Computed values

polar orthorhombic (Pca21) Hf$_{0.5}$Zr$_{0.5}$O$_{2}$ with Ca on 3.12% of the cation sites and compensating vacancies on 1.56% of the O sites, clamped to the polar phase's (111) plane at 0% biaxial strain, in its own lowest orientation, one quasi-random Zr16Hf15CaO63 cell; DFT-r2SCAN (remark: not checked against measurements); energy relative to the polar Pca21 film 0.0 meV per formula unit
Ti impurity at the Sigma 11 (113) symmetric tilt boundary about [1$\bar{1}$0] in fcc Cu, one solute atom per 0.85 nm²; RPBE (remark: the same calculation in r2SCAN missed its lab check); segregation energy from a substitutional site in bulk Cu (negative if bound) (most stable site) -0.14 eV
AlN, substitutional carbon impurity at the aluminum site (C$_{\mathrm{Al}}$), charge 0, spin 1/2, about Cs symmetry, nucleus: Al with 4 N at 1.87 to 2.03 Å, 3.15 Å from the atom with the most spin; PBEsol on HSE06 geometries; quadrupole coupling eQVzz/h of ²⁷Al -7.75 MHz; net spin on the atom (in its Voronoi cell) 0.031 electrons
a-SiO$_{2}$ (4.1 OH/nm²), reaction O-H* + AlMe3 → O-AlMe2* + CH4 (AlMe3 = trimethylaluminium) at a full inhibitor layer of (dimethylamino)trimethylsilane (bound by SiMe3(NMe2) + H* → SiC3H9* + C2H7N; 2.8 per nm²), less one molecule per cell,, 1.45 nm² cell, gas at 10 Pa; transition-state theory on ωB97M-V//r2SCAN+rVV10 (remark: not checked against measurements; one patch of a glass that a learned potential made; the slab has a lower form; with estimated vibrations); Arrhenius activation energy of the reaction from the adsorbed state (250 °C) 0.70 eV; log10 of the rate constant of the reaction from the adsorbed state in s⁻¹ (250 °C) 6.4; log10 of the reverse rate constant in s⁻¹ (250 °C) -12.5; Arrhenius activation energy of desorption of the gaseous product (250 °C) 0.10 eV; log10 of the rate constant of desorption of the gaseous product in s⁻¹ (250 °C) 11.9; log10 of the reaction probability per collision (250 °C) -3.9